Calculated properties

GaN(10-10), otherwise clean, with a single Mg in the closest top site of the same kind not bonded to the site, reaction NH3(g) + CH3* → NH2* + CH4(g) (exchange with a surface group; the molecule's H atom bonds to the surface group's C atom, and the rest of the molecule stays on the surface) at a surface Ga atom, H bonded to a neighbouring N, A = 1.32 nm² per cell by rev-vdW-DF2//r²SCAN+rVV10 (remark: not checked against measurements) -> activation barrier (from the adsorbed state) 1.52 eV, transition-state energy (relative to the separated reactants) 0.05 eV, reverse barrier (from the adsorbed products) 0.93 eV
otherwise clean GaN(10-10), strained by −1.5% in its plane, reaction NH3(g) + CH3* → NH2* + CH4(g) (exchange with a surface group; the molecule's H atom bonds to the surface group's C atom, and the rest of the molecule stays on the surface) at a surface Ga atom, a neighbouring N bears H, 1.28 nm² cell by r²SCAN+rVV10 (remark: not checked against measurements; a higher saddle may lie on the way; the barrier may be largely the molecule's release from another site; the saddle covers only a later part of the step) -> activation barrier (from the adsorbed state) 1.49 eV, transition-state energy (relative to the separated reactants) -0.24 eV